Calculated properties

We ran GAM on the Au3Pd4Ti4 (101) surface [I4/mmm] (d_slab = 9.9 Å) and found that its D(E) averaged from about 0.2 eV below to about 0.2 eV above E_F is 1.306 states/eV per atom.
We ran DFT-r2SCAN on the Sc2Te4Y (001) surface [C2/m] (d_slab = 19.2 Å) and found that its D(E) averaged from about 0.2 eV below to about 0.2 eV above E_F is 0.518 states/eV per atom.
We ran DFT (LDA) on a (001) film of BaCuSe2 (about 9 Å thick (on the ordered crystal's own axes), with Te for the outermost Se) and found that its D(E) averaged from about 0.2 eV below to about 0.2 eV above E_F is 0.437 states/eV per atom.
When the (100) surface of NbW [P4/nmm] (11.3 Å film) is calculated with DFT (LDA), the D(E) averaged from about 0.2 eV below to about 0.2 eV above E_F is 0.819 states/eV per atom.
We ran optPBE-vdW on the AsIn2Pd3 (100) surface [Cmc2_1] (d_slab = 11.6 Å) and found that its D(E) averaged from about 0.2 eV below to about 0.2 eV above E_F is 0.544 states/eV per atom.
When the (11-20) surface of LaNi2Ga [R-3m] (12.4 Å film) is calculated with DFT (LDA), the D(E) averaged from about 0.2 eV below to about 0.2 eV above E_F is 0.732 states/eV per atom.
We ran WC on TiW3 [R-3m] and found that its D(E) averaged from about 0.2 eV below to about 0.2 eV above E_F is 0.886 states/eV per atom and its average Fermi velocity is 4.715 10⁵ m/s.
We ran DFT-HSE06 on the Ru3Si2W (101) surface [P4/mmm] (d_slab = 11.0 Å) and found that its D(E) averaged from about 0.2 eV below to about 0.2 eV above E_F is 0.362 states/eV per atom.
We ran DFT-HSE06 on the (100) surface of BaAu2Ga2 [I4/mmm] (6.8 Å film) and found that its D(E) averaged from about 0.2 eV below to about 0.2 eV above E_F is 0.466 states/eV per atom.
We ran WC on the InRh2Y2 (010) surface [Immm] (d_slab = 11.6 Å) and found that its D(E) averaged from about 0.2 eV below to about 0.2 eV above E_F is 0.684 states/eV per atom.
When the L21 GaNi2V (110) surface (d_slab = 8.1 Å) is calculated with DFT (LDA), the D(E) averaged from about 0.2 eV below to about 0.2 eV above E_F is 1.050 states/eV per atom.
When AuBaO2 [P6_3/mmc] is calculated with mTASK (remark: doubtful: a missing or small moment may come from starting with too little spin, or none), the D(E) averaged from about 0.2 eV below to about 0.2 eV above E_F is 1.621 states/eV per atom.